{"formula": "Ir(C3H4N2)(OH)(H2O)4²⁺ (aq)", "case": "octahedral, singlet, ligand bound by 1 ring N, protonated at ring N; ligand, in any protonation state: pyrazole", "xc": "B3LYP-D4/C-PCM with no outer waters", "bond length d(Ir–N) to the ligand's ring donor atom [angstrom]": 2.009, "Ir–O(hydroxide) bond distance [angstrom]": 2.005, "shortest Ir–O(water) distance [angstrom]": 2.063, "longest Ir–OH2 bond length [angstrom]": 2.132}
{"formula": "Zn_i in amorphous SnO2", "case": "q = +2, mean over supercells", "xc": "PBEsol on r²SCAN geometries", "remark": "not checked against measurements; a learned potential made the glass; may be too low, as a lower state was found", "ΔE‡ for 10 Å migration from the lowest-energy site [eV]": 2.42}
{"formula": "Σ11 (113)[1-10] symmetric tilt grain boundary in fluorite NiSi2", "case": "0 K tensile test normal to the GB at fixed cross section, bicrystal model with 42 sites, 3.8 Å smallest width and 12 Å GB spacing, plane waves up to 450 eV, elongation relative to the clean bicrystal, tension positive", "xc": "DFT-PBEsol", "normal component of stress at 0% extension [GPa]": 0.8, "normal component of stress at 3% extension [GPa]": 7.1, "normal component of stress at 6% extension [GPa]": 12.1, "normal component of stress at 9% extension [GPa]": 16.1, "normal component of stress at 12% extension [GPa]": 19.2}
{"formula": "reaction RhCl(CO)2(g) + Si2Cl6(g) → Rh(SiCl3)(CO)2(g) + SiCl4(g)", "xc": "ωB97X-D3(BJ)", "remark": "an atom bridges the metal and another atom in the product", "d(Rh–Si) of the new bond in the first product [angstrom]": 2.24, "first-product Mayer bond order for the newly created Rh–Si bond": 0.88, "Hirshfeld stockholder charge on the first product's rhodium atom [e]": 0.06}
{"formula": "interstitial carbon near the 4H-SiC(1-100)/SiO2 interface", "case": "on the amorphous SiO2 side of interface 1 at 1.1 Å, 1 C + 1 O neighbours in the +2 state and 1 O + 2 Si in the -2 state", "xc": "TASK", "remark": "one site in one model; includes a wider rearrangement of the stack; its rebonding leaves an atom further out short of a bond; the defect moves or rebonds away from this site; its depth differs with its charge; the same calculation in HSE06 missed its lab check", "(+1/0) charge transition level above the VBM of 4H-SiC [eV]": 2.31}
{"formula": "low-density a-InGaZnO4 model with ρ = 4.75 g·cm⁻³", "case": "Ga atom (neighbours O at 1.84, 1.87 and 1.88 Å; H at 1.61 Å; nearest metal Zn at 3.18 Å; 1.61 Å from the defect) at an O vacancy holding two H (charge 0; as two H on metals; the missing O was bonded to 2 In, 1 Ga and 1 Zn; nearest metals In at 2.0 Å, Ga at 2.3 Å, Zn at 2.6 Å, In at 2.6 Å and Zn at 3.5 Å)", "xc": "DFT-r2SCAN", "remark": "such values missed their lab check; a learned potential made the glass; includes a lasting rearrangement of the glass", "gallium-71 quadrupolar coupling C_Q [MHz]": 11.2, "quadrupolar asymmetry parameter η_Q": 0.64}
{"formula": "V_O near the SiO2/GaN(1-100) interface", "case": "0.7 Å into the amorphous SiO2 from interface 1, total charge 0, reaction: the O vacancy + H2 → 2 H on its cations", "xc": "DFT-HSE06", "remark": "one path at one site in one model; an end point may not be fully relaxed; the end differs between HSE06 and r2SCAN; not checked against measurements", "activation energy for the reverse reaction, E_a,r [eV]": 1.06}
{"formula": "amorphous InGaZnO_x (In/Ga/Zn molar ratio 1/1/2)", "case": "O atom (bonded to 2 In and 2 Zn; 3.58 Å from the defect) at interstitial H (charge -1; as a hydroxyl; nearest metals Ga at 2.3 Å, Ga at 2.4 Å, In at 2.8 Å, In at 2.8 Å and Zn at 2.9 Å)", "xc": "HSE06 on r²SCAN geometries", "remark": "such values missed their lab check; a learned potential made the glass; it may ionize in a larger cell; metals trap two of the electrons, and in HSE06 such forms are almost never as stable as charge +1; includes a lasting rearrangement of the glass", "C_Q(¹⁷O) [MHz]": 2.40}
{"formula": "ordered Hf0.5Zr0.5O2", "sg": "Pc", "case": "Ta–H complex (Ta(Hf)–H(i)), spin-polarized, total moment 0 μB at charge state 0 and 1 μB at charge state -1, not the lowest-energy structure but a metastable one at charge state -1", "xc": "HISS", "mass-weighted atomic displacement between the relaxed 0 and -1 charge states [amu^½ Å]": 1.50, "maximum atomic displacement between charge states 0 and -1 [angstrom]": 0.11}
{"formula": "glassy GeSe", "case": "reaction Ge-Ge + CH3OH → Ge-OCH3 + H-Ge of one molecule with one Ge-Ge bond, averaged over 3 representative bonds", "xc": "PBE0-D3(BJ) on r²SCAN+rVV10 geometries", "remark": "barely checked against measurements; a learned potential made the glass; probably about 0.2 eV too low, to judge by coupled cluster on molecules; many such bonds gave no path; at some sites the attacked bond doesn't fully break", "energy barrier relative to the most stable pre-reaction complex at the bond [eV]": 2.12}
{"formula": "α-quartz SiO2", "sg": "P3221", "case": "S on O's site next to interstitial O, charge -1, spin 1/2, about C1 symmetry, nucleus: O with 2 Si at 1.62 Å, 2.77 Å from the atom with the most spin", "xc": "DFT-HSE06", "remark": "this charge is never the stable one", "¹⁷O isotropic hyperfine coupling constant [MHz]": -8.60, "electron–nuclear dipolar coupling constant T for ¹⁷O (A∥ = A_iso + 2T) [MHz]": -2.95, "e²qQ/h for ¹⁷O [MHz]": -5.89, "electric field gradient asymmetry parameter": 0.23, "net unpaired spin inside the atomic Voronoi polyhedron [electrons]": 0.022, "net s-electron spin within the atom's projector augmented-wave sphere [electrons]": 0.001}
{"formula": "amorphous HfSiO4", "case": "reaction Si-O + NH3 → Si-NH2 + H-O of one molecule with one Si-O bond, at one 1.59 Å bond picked for a low transition state, with the attacked Si bonded to 4 O, and the leaving O to 1 Si and 1 Hf at an angle of 117° to the bond, with the molecule beside it, before it reacts", "xc": "r²SCAN+rVV10", "remark": "a learned potential made the glass; other bonds change too", "Bader atomic charge Q of the attacked silicon centre [e]": 3.24, "AIM charge on the departing oxygen atom [e]": -1.46, "net Bader charge on the reacting molecule's N [e]": -1.32, "Bader charge on the transferred H atom [e]": 0.48}